First-principles data

β-zirconium monosilicide by DFT-PBE => N(E) within ~0.2 eV of E<sub>F</sub> 0.274 states/eV per atom
N<sub>3</sub>Ti<sub>2</sub>Zr [I4/mmm] by DFT (LDA) => N(E) within ~0.2 eV of E<sub>F</sub> 0.369 states/eV per atom
HgMgS<sub>2</sub> [P4/mmm], (110) surface, slab thickness = 13.6 Å by DFT-PBEsol => N(E) within ~0.2 eV of E<sub>F</sub> 0.217 states/eV per atom
SrGa2Al2 [C2/m], (010) surface, 4.4 Å film by DFT-PBEsol (remark: doubtful) => N(E) within ~0.2 eV of E<sub>F</sub> 0.661 states/eV per atom
ruthenium(IV) oxide [P4<sub>2</sub>/mnm], (100) surface, slab thickness = 11.2 Å by DFT-PBEsol => N(E) within ~0.2 eV of E<sub>F</sub> 0.586 states/eV per atom
CN<sub>3</sub>Ti<sub>4</sub> [P4/mmm] by DFT-PBE => N(E) within ~0.2 eV of E<sub>F</sub> 0.400 states/eV per atom
SeTa<sub>2</sub> [P4/nmm], (100) surface, slab thickness = 5.0 Å by DFT-PBE => N(E) within ~0.2 eV of E<sub>F</sub> 0.691 states/eV per atom
AgLi [R-3m] by DFT-PBE => N(E) within ~0.2 eV of E<sub>F</sub> 0.330 states/eV per atom, average band velocity magnitude at E<sub>F</sub> 10.14 10⁵ m/s
full-Heusler AlMn<sub>2</sub>V, (110) surface, slab thickness = 10.1 Å by DFT-PBEsol (remark: doubtful) => N(E) within ~0.2 eV of E<sub>F</sub> 0.882 states/eV per atom, spin polarisation near the Fermi level -39.56 %, highest spin magnetic moment among all atomic sites 2.321 Bohr magnetons
tetragonal hafnium dihydride, (100) surface, slab thickness = 8.7 Å by DFT-r2SCAN => N(E) within ~0.2 eV of E<sub>F</sub> 0.350 states/eV per atom
Ge<sub>2</sub>NiPt [Pmc2<sub>1</sub>], (010) surface, slab thickness = 11.9 Å by PW91 => N(E) within ~0.2 eV of E<sub>F</sub> 0.502 states/eV per atom
palladium monosilicide [P4/nmm], (101) surface, slab thickness = 11.3 Å by DFT (LDA) (remark: doubtful) => N(E) within ~0.2 eV of E<sub>F</sub> 0.373 states/eV per atom
Ag<sub>2</sub>CdMg [Fm-3m], (110) surface, slab thickness = 4.7 Å by DFT (LDA) (remark: doubtful) => N(E) within ~0.2 eV of E<sub>F</sub> 0.459 states/eV per atom
HfN<sub>2</sub>Zr [P4/mmm] by DFT-PBEsol => N(E) within ~0.2 eV of E<sub>F</sub> 0.310 states/eV per atom, average band velocity magnitude at E<sub>F</sub> 10.17 10⁵ m/s
B19 TiPt [Pmma], (100) surface, 11.6 Å film by WC => N(E) within ~0.2 eV of E<sub>F</sub> 1.158 states/eV per atom
LaRuSi<sub>3</sub> [I4mm], (100) surface, slab thickness = 6.4 Å by DFT-PBE => N(E) within ~0.2 eV of E<sub>F</sub> 0.517 states/eV per atom
Ni<sub>2</sub>S<sub>2</sub>Tl [I4/mmm], (100) surface, slab thickness = 3.7 Å by DFT-PBEsol => N(E) within ~0.2 eV of E<sub>F</sub> 0.663 states/eV per atom
Au<sub>3</sub>Cd [Pm-3m], (111) surface, slab thickness = 9.7 Å by MS2 (remark: doubtful) => N(E) within ~0.2 eV of E<sub>F</sub> 0.296 states/eV per atom
FeNi [Pmmn], (100) surface, slab thickness = 5.0 Å by DFT-r2SCAN => N(E) within ~0.2 eV of E<sub>F</sub> 0.933 states/eV per atom, spin polarisation near the Fermi level -67.02 %, highest spin magnetic moment among all atomic sites 3.150 Bohr magnetons
NiSiAs [F-43m] by DFT (LDA) => N(E) within ~0.2 eV of E<sub>F</sub> 0.575 states/eV per atom, average band velocity magnitude at E<sub>F</sub> 5.837 10⁵ m/s
NiAs-type CrTe [P63/mmc], (10-10) surface, 3.6 Å film by DFT-PBE => N(E) within ~0.2 eV of E<sub>F</sub> 0.361 states/eV per atom, spin polarisation near the Fermi level 99.06 %, highest spin magnetic moment among all atomic sites 3.749 Bohr magnetons
In [R-3m], (10-10) surface, 9.3 Å film by WC => N(E) within ~0.2 eV of E<sub>F</sub> 0.468 states/eV per atom
GdPt<sub>3</sub> [Pm-3m], (111) surface, slab thickness = 4.7 Å by DFT-PBEsol => N(E) within ~0.2 eV of E<sub>F</sub> 1.062 states/eV per atom, spin polarisation near the Fermi level -1.60 %, highest spin magnetic moment among all atomic sites 6.908 Bohr magnetons
CoTa<sub>2</sub> [I4/mcm], (101) surface, slab thickness = 7.7 Å by DFT-PBE => N(E) within ~0.2 eV of E<sub>F</sub> 1.147 states/eV per atom
WMo4C5 [Amm2], (010) surface, 7.2 Å film by DFT-r2SCAN => N(E) within ~0.2 eV of E<sub>F</sub> 0.407 states/eV per atom
WTiO4 [I-4m2], (100) surface, 5.9 Å film by PBEsol+U => N(E) within ~0.2 eV of E<sub>F</sub> 0.412 states/eV per atom
chromium tetraboride [Immm], (110) surface, slab thickness = 4.8 Å by DFT-PBE (remark: doubtful) => N(E) within ~0.2 eV of E<sub>F</sub> 0.503 states/eV per atom
β-tin silicon [I4<sub>1</sub>/amd], (001) surface, slab thickness = 9.8 Å by RPBE (remark: doubtful) => N(E) within ~0.2 eV of E<sub>F</sub> 0.375 states/eV per atom
Heusler AlRu<sub>2</sub>Ti, (110) surface, slab thickness = 8.5 Å by DFT-PBEsol => N(E) within ~0.2 eV of E<sub>F</sub> 0.698 states/eV per atom
PtSeTe [P-3m1] by DFT-r2SCAN => N(E) within ~0.2 eV of E<sub>F</sub> 0.349 states/eV per atom
Sc3Pb [I4/mmm], (100) surface, 6.5 Å film by DFT-PBEsol => N(E) within ~0.2 eV of E<sub>F</sub> 1.747 states/eV per atom
MnFePdSi, (110) film, about 8 Å thick, with Cr for the outermost Fe by DFT-r2SCAN => N(E) within ~0.2 eV of E<sub>F</sub> 0.510 states/eV per atom, spin polarisation near the Fermi level -2.16 %, highest spin magnetic moment among all atomic sites 4.028 Bohr magnetons